Ge2Ni3Si2Zr (space group Pm) by SevenNet-l3i5 (machine-learned potential) -> G_H 44.29 GPa, Young's modulus (Voigt–Reuss–Hill average) 118.0 GPa, Poisson's ratio (Hill) 0.333, polycrystalline P-wave velocity 5.126 km s⁻¹, v_t (polycrystal) 2.568 km s⁻¹, Debye temperature from elastic wave velocities 351.8 K
H2O2U (space group R-3m) by HSE06+BSE (remark: doubtful) -> lowest direct exciton binding energy 2.636 eV, energy of the first bright exciton 3.115 eV
UBi2O6 (space group P-3m1), +1% biaxial strain in the (0001) plane by r²SCAN -> a 3.940 Å, length of lattice vector c 9.389 Å, ρ 9.892 g/cm³, nearest-neighbor distance averaged over all atoms 2.199 Å, minimum first-shell coordination distance d_min of U 1.979 Å, d_max from U to its first coordination shell 1.979 Å
SrBi2TiO6 (space group R3) by r²SCAN (remark: doubtful) -> electron band mass 1.82 m_0
Hg4Se2Te3Zn (space group I-4m2), -1% equibiaxial strain in (001) by Stillinger-Weber (force field) -> cell volume per atom 30.1 A^3/atom
Al5Mn2Mo (space group I4/mmm) by r²SCAN -> calculated band gap E_g 0.00 eV
Au4Cu3In (space group I4/mmm), under uniaxial strain of +2.4% in the [100] direction, other dimensions fixed by r²SCAN (remark: doubtful) -> energy relative to the unstrained structure 4.049 meV per atom
CaNiSi2 (space group R-3m) by LDA -> calculated band gap E_g 0.00 eV
TiSSe (space group I212121), +2% uniaxial strain along [010] by HSE06 -> calculated smallest direct gap 2.217 eV
BiCu2LaO4 (space group P-3m1) by r²SCAN -> B_0 110 GPa
AsFSr (space group Cmcm) by r²SCAN -> ρ 4.831 g/cm³, nearest-neighbor distance averaged over all atoms 2.466 Å, a 4.208 Å, lattice constant b 13.89 Å, length of lattice vector c 4.270 Å, avg. NN distance at the Sr site (4 neighbors) 2.507 Å
Mo2Si2TiZr (space group Pmn21) by HSE06 -> DOS within ~0.4 eV of E_F 0.359 states/eV per atom